monoclinic zirconium dioxide [P21/c, monoclinic], substitutional carbon impurity at the oxygen site neighboring a substitutional titanium impurity at the zirconium site, charge +4, at a 3-fold site of O, C1 symmetry, local vibrational mode: the highest of 2, mainly a stretch of O-C | r2SCAN meta-GGA (remark: its lab check passed, but had no case like this; the structure may be metastable in r2SCAN) | ¹²C→¹³C isotope shift of the harmonic frequency for the defect's C atom: -34.4 cm^-1 | harmonic isotopic shift on replacing ¹⁶O with ¹⁸O at a site 1.26 Å from the defect's C: -30.8 cm^-1
zirconium silicate (ZrSiO4) [I41/amd, tetragonal], substitutional fluorine impurity at the oxygen site neighboring the hydrogen interstitial, charge 0, C1 symmetry, local vibrational mode: the highest of 4, mainly a stretch of Si-H | r2SCAN meta-GGA | deuterium isotopic shift Δν in the harmonic approximation (D substituted for the defect H): -659.0 cm^-1 | ratio of harmonic wavenumbers before and after replacing the H atom in the defect with deuterium: 1.391 | ²⁸Si→³⁰Si isotope shift of the harmonic frequency for one Si atom 1.46 Å from the defect's H: -2.4 cm^-1
wurtzite gallium nitride, substitutional lithium impurity at the gallium site neighboring a substitutional phosphorus impurity at the nitrogen site, charge -2, C3v symmetry, local vibrational mode: the 7th highest of 7, in a phonon gap | r2SCAN meta-GGA (remark: its lab check passed, but had no case like this) | change in harmonic vibrational wavenumber on substituting ⁶Li for ⁷Li in the defect: 3.0 cm^-1
hexagonal lanthana, substitutional nitrogen impurity at the oxygen site neighboring a substitutional silicon impurity at the lanthanum site, charge +2, at a 4-fold site of O, C1 symmetry, local vibrational mode: the 4th highest of 5 | r2SCAN meta-GGA (remark: its lab check passed, but had no case like this) | Δω_harm (²⁸Si→³⁰Si at defect Si): -9.3 cm^-1 | isotopic shift in harmonic frequency on replacing the defect's ¹⁴N with ¹⁵N: -1.1 cm^-1 | harmonic isotopic shift on replacing ¹⁶O with ¹⁸O at a site 1.66 Å from the defect's Si: -17.3 cm^-1
zinc-blende indium phosphide [F-43m, cubic], substitutional oxygen impurity at the phosphorus site neighboring a substitutional silicon impurity at the indium site, charge 0, Cs symmetry, local vibrational mode: the highest of 8, mainly a stretch of Si-O | r2SCAN meta-GGA | harmonic wavenumber shift Δν on substituting ¹⁸O for ¹⁶O at the defect's oxygen site: -31.4 cm^-1 | Δω_harm (²⁸Si→³⁰Si at defect Si): -10.8 cm^-1
monoclinic gallium(III) oxide, substitutional silicon impurity at the gallium site neighboring a substitutional zinc impurity at the gallium site, charge +1, at a 4-fold site of Ga, C1 symmetry, local vibrational mode: the highest of 4, mainly a stretch of O-Si | r2SCAN meta-GGA (remark: its lab check passed, but had no case like this) | Δω_harm (²⁸Si→³⁰Si at defect Si): -11.9 cm^-1 | harmonic isotopic shift on replacing ¹⁶O with ¹⁸O at a site 1.62 Å from the defect's Si: -26.9 cm^-1
bixbyite In2O3 [Ia-3], Al on In's site next to N on O's site, charge +2, C1 symmetry, local vibrational mode: the 3rd highest of 3 found about its light atoms, in a phonon gap | r2SCAN meta-GGA (remark: its lab check passed, but had no case like this) | isotopic shift in harmonic frequency on replacing the defect's ¹⁴N with ¹⁵N: -0.9 cm^-1
cubic Sc2O3 [Ia-3], Al on Sc's site next to N on O's site, charge +4, C1 symmetry, local vibrational mode: the 6th highest of 6 found about its light atoms | r2SCAN meta-GGA (remark: its lab check passed, but had no case like this; may lie within the host's longitudinal optical band) | isotopic shift in harmonic frequency on replacing the defect's ¹⁴N with ¹⁵N: -2.2 cm^-1
bixbyite yttria, substitutional zirconium impurity at the yttrium site neighboring the hydrogen interstitial, charge -1, C1 symmetry, local vibrational mode: the 2nd highest of 3 | r2SCAN meta-GGA | deuterium isotopic shift Δν in the harmonic approximation (D substituted for the defect H): -313.9 cm^-1 | ratio of harmonic wavenumbers before and after replacing the H atom in the defect with deuterium: 1.392
3C-silicon carbide, carbon self-interstitial, 3C polytype, charge 0, D2d symmetry, local vibrational mode: the highest of 2, mainly a stretch of C-C | r2SCAN meta-GGA (remark: the ground state's spin is unsure) | ¹²C→¹³C isotope shift of the harmonic frequency for the defect's C atom: -27.6 cm^-1 | harmonic isotope shift ν(¹³C) − ν(¹²C) for one C neighbor 1.38 Å from the defect's C: -27.5 cm^-1
hafnia (HfO2) [Pca21, orthorhombic], substitutional lanthanum impurity at the hafnium site neighboring a substitutional nitrogen impurity at the oxygen site, charge +1, at a 3-fold site of O, C1 symmetry, local vibrational mode: the only one, mainly a stretch of O-N | r2SCAN meta-GGA (remark: its lab check passed, but had no case like this) | isotopic shift in harmonic frequency on replacing the defect's ¹⁴N with ¹⁵N: -18.3 cm^-1 | harmonic isotopic shift on replacing ¹⁶O with ¹⁸O at a site 1.39 Å from the defect's N: -25.3 cm^-1
B3 aluminum arsenide, substitutional carbon impurity at the arsenic site neighboring a missing arsenic atom, charge 0, Cs symmetry, local vibrational mode: the 3rd highest of 11 found about its light atoms, mainly a stretch of Al-C | r2SCAN meta-GGA (remark: the defect has a further local mode, which wasn't calculated) | ¹²C→¹³C isotope shift of the harmonic frequency for the defect's C atom: -18.5 cm^-1
wurtzite aluminum nitride [P63mc, hexagonal], nitrogen antisite on the aluminum site, charge +3, Cs symmetry, local vibrational mode: the highest of 2, mainly a stretch of N-N | r2SCAN meta-GGA | isotopic shift in harmonic frequency on replacing the defect's ¹⁴N with ¹⁵N: -24.5 cm^-1 | harmonic isotopic shift on substituting ¹⁵N for ¹⁴N at a site 1.34 Å from the defect's N: -8.0 cm^-1
zinc-blende gallium arsenide [F-43m, cubic], substitutional magnesium impurity at the gallium site neighboring the lithium interstitial, charge 0, C2v symmetry, local vibrational mode: the highest of 6, shared by the defect's Mg and Li | r2SCAN meta-GGA | change in harmonic vibrational wavenumber on substituting ⁶Li for ⁷Li in the defect: 24.9 cm^-1 | ²⁴Mg → ²⁶Mg isotope shift of the harmonic frequency (defect Mg atom substituted): -2.1 cm^-1
wurtzite zinc oxide, substitutional silver impurity at the zinc site neighboring a substitutional aluminum impurity at the zinc site, charge +1, C1 symmetry, local vibrational mode: the 2nd highest of 8, mainly a stretch of O-Al | r2SCAN meta-GGA (remark: its lab check passed, but had no case like this) | harmonic isotopic shift on replacing ¹⁶O with ¹⁸O at a site 1.79 Å from the defect's Al: -12.3 cm^-1
zinc-blende gallium phosphide [F-43m, cubic], missing phosphorus atom neighboring the hydrogen interstitial, charge 0, C2v symmetry, local vibrational mode: the 3rd highest of 3, a bend or wag of H across its bonds to Ga and Ga | r2SCAN meta-GGA (remark: the cell may be too small; may depend on the cell's size and k-points) | deuterium isotopic shift Δν in the harmonic approximation (D substituted for the defect H): -202.2 cm^-1 | ratio of harmonic wavenumbers before and after replacing the H atom in the defect with deuterium: 1.396